Q: What does DFT (LDA) give for Sn4SiGe5 (Imm2) (remark: doubtful: it includes the strain energy of another functional's geometry)?
A: The alloy formation enthalpy from the Imm2 parent compounds Sn2Si3 and Sn2Ge3 is -0.859 meV atom⁻¹.

Task: estimate the DFT-HSE06 result for Sn4Si5Ge (Imm2).
Answer: alloy formation enthalpy from the Imm2 parent compounds Sn2Si3 and Sn2Ge3 3.301 meV atom⁻¹